formula  system  functional  remark  C_Q(¹¹⁵In) [MHz]
amorphous InGaZnO4  In atom (bonded to 5 O; 3.85 Å from the defect) at interstitial H (charge +1; as a hydroxyl; nearest metals Zn at 2.5 Å, In at 2.6 Å, Ga at 3.0 Å, In at 3.0 Å and In at 3.2 Å)  LAK on r2SCAN geometries  such values missed their lab check, which had only other elements; a learned potential made the glass; includes a lasting rearrangement of the glass; the sign means little, as η is near 1  191